DFT results

At the linear response in r2SCAN level, Zr4CN3 in R-3m shows a total EPC strength of 0.67.